Formula	Symmetry	Case	Functional	Remark	Result
cubic yttrium oxide	Ia-3, No. 206	vacancy–Zr defect pair (Vac_Y–Zr_Y), in its lowest form at each charge	HSE06 hybrid DFT	not checked against measurements	variation in defect formation energy with Fermi level at the top of the valence band, charge state -2, isotropic volume change of -1.5% 42 meV; variation in defect formation energy with Fermi level at the top of the valence band, charge state -2, isotropic volume change of +1.5% -53 meV; formation energy relative to the unstrained crystal at -2% biaxial strain in the (001) plane, most stable orientation, defect charge -2, Fermi energy at the valence band edge -107 meV; formation energy relative to the unstrained crystal at +2% biaxial strain in the (001) plane, most stable orientation, defect charge -2, Fermi energy at the valence band edge -286 meV; E_form(ε = -1%) − E_form(ε = 0), uniaxial σ ∥ [110], q = -2, EF = EV, lowest-energy orientation -59 meV; E_form(ε = +1%) − E_form(ε = 0), uniaxial σ ∥ [110], q = -2, EF = EV, lowest-energy orientation -84 meV
zinc-blende GaAs	F-43m	Cu on Ga's site next to Si on Ga's site, in its lowest form at each charge	HSE06 hybrid DFT	-	variation in defect formation energy with Fermi level at the top of the valence band, charge state -1, isotropic volume change of -1.5% -59 meV; variation in defect formation energy with Fermi level at the top of the valence band, charge state -1, isotropic volume change of +1.5% 54 meV; formation energy relative to the unstrained crystal at -2% biaxial strain in the (001) plane, most stable orientation, defect charge -1, Fermi energy at the valence band edge -184 meV; formation energy relative to the unstrained crystal at +2% biaxial strain in the (001) plane, most stable orientation, defect charge -1, Fermi energy at the valence band edge -70 meV; E_form(ε = -1%) − E_form(ε = 0), uniaxial σ ∥ [110], q = -1, EF = EV, lowest-energy orientation -83 meV; E_form(ε = +1%) − E_form(ε = 0), uniaxial σ ∥ [110], q = -1, EF = EV, lowest-energy orientation -16 meV
wurtzite GaN	P63mc	B on Ga's site next to Be on Ga's site, in its lowest form at each charge	HSE06 hybrid DFT	the pair may not be bound; not checked against measurements	variation in defect formation energy with Fermi level at the top of the valence band, charge state -1, isotropic volume change of -1.5% -382 meV; variation in defect formation energy with Fermi level at the top of the valence band, charge state -1, isotropic volume change of +1.5% 362 meV; formation enthalpy change of the defect in charge state -1 with -2% equibiaxial strain in the (001) plane, Fermi energy at the valence-band edge -912 meV; formation enthalpy change of the defect in charge state -1 with +2% equibiaxial strain in the (001) plane, Fermi energy at the valence-band edge 657 meV; E_form(ε = -1%) − E_form(ε = 0), uniaxial σ ∥ [100], q = -1, EF = EV, lowest-energy orientation -188 meV; E_form(ε = +1%) − E_form(ε = 0), uniaxial σ ∥ [100], q = -1, EF = EV, lowest-energy orientation 100 meV
alpha-alumina	-	Ca–C defect pair (Ca_Al–C_Al), in its lowest form at each charge	HSE06 hybrid DFT	not checked against measurements	ΔE^f (q = 0, hydrostatic, ΔV/V0 = -1.5%) 319 meV; ΔE^f (q = 0, hydrostatic, ΔV/V0 = +1.5%) -326 meV; strain-induced shift in formation energy under -2% in-plane biaxial strain on (001), charge state q = 0 598 meV; strain-induced shift in formation energy under +2% in-plane biaxial strain on (001), charge state q = 0 -669 meV; formation enthalpy change of the defect in charge state 0 with uniaxial loading along [100] to -1% strain, preferred orientation 69 meV; formation enthalpy change of the defect in charge state 0 with uniaxial loading along [100] to +1% strain, preferred orientation -157 meV
4H-silicon carbide	P63mc, No. 186	vanadium substituting for Si complexed with P substituting for Si, in its lowest form at each charge	HSE06 hybrid DFT	not checked against measurements	ΔE^f (q = 0, hydrostatic, ΔV/V0 = -1.5%) 71 meV; ΔE^f (q = 0, hydrostatic, ΔV/V0 = +1.5%) -70 meV; strain-induced shift in formation energy under -2% in-plane biaxial strain on (001), charge state q = 0 230 meV; strain-induced shift in formation energy under +2% in-plane biaxial strain on (001), charge state q = 0 -256 meV; formation enthalpy change of the defect in charge state 0 with uniaxial loading along [100] to -1% strain, preferred orientation 34 meV; formation enthalpy change of the defect in charge state 0 with uniaxial loading along [100] to +1% strain, preferred orientation -68 meV
wurtzite AlN	P63mc	Hf on Al's site next to a vacancy of N, in its lowest form at each charge	HSE06 hybrid DFT	not checked against measurements	variation in defect formation energy with Fermi level at the top of the valence band, charge state +1, isotropic volume change of -1.5% 105 meV; variation in defect formation energy with Fermi level at the top of the valence band, charge state +1, isotropic volume change of +1.5% -108 meV; formation enthalpy change of the defect in charge state +1 with -2% equibiaxial strain in the (001) plane, Fermi energy at the valence-band edge 170 meV; formation enthalpy change of the defect in charge state +1 with +2% equibiaxial strain in the (001) plane, Fermi energy at the valence-band edge -208 meV; E_form(ε = -1%) − E_form(ε = 0), uniaxial σ ∥ [100], q = +1, EF = EV, lowest-energy orientation 6 meV; E_form(ε = +1%) − E_form(ε = 0), uniaxial σ ∥ [100], q = +1, EF = EV, lowest-energy orientation -76 meV
HZO	Pc, No. 7	Ti–Al defect pair (Ti_Hf–Al_Zr), an ordered alloy, in its lowest form at each charge	HSE06 hybrid DFT	the supercell may bias an open shell's anisotropy; a doubtful electronic state; it may have changed its form; not checked against measurements	variation in defect formation energy with Fermi level at the top of the valence band, charge state -2, isotropic volume change of -1.5% -46 meV
β-silicon nitride	-	P–Ge defect pair (P_Si–Ge_Si), in its lowest form at each charge	HSE06 hybrid DFT	not checked against measurements	variation in defect formation energy with Fermi level at the top of the valence band, charge state +1, isotropic volume change of -1.5% 24 meV; variation in defect formation energy with Fermi level at the top of the valence band, charge state +1, isotropic volume change of +1.5% -23 meV; formation enthalpy change of the defect in charge state +1 with -2% equibiaxial strain in the (001) plane, Fermi energy at the valence-band edge 86 meV; formation enthalpy change of the defect in charge state +1 with +2% equibiaxial strain in the (001) plane, Fermi energy at the valence-band edge -82 meV; E_form(ε = -1%) − E_form(ε = 0), uniaxial σ ∥ [100], q = +1, EF = EV, lowest-energy orientation 4 meV; E_form(ε = +1%) − E_form(ε = 0), uniaxial σ ∥ [100], q = +1, EF = EV, lowest-energy orientation -21 meV